First-principles data

vdW-DF2 predicts that Al(NMe2)3 adsorbed on bare W(110) (coverage 0.88 per nm², intact) has a shortest bond from adsorbate Al to surface W of 2.75 angstrom.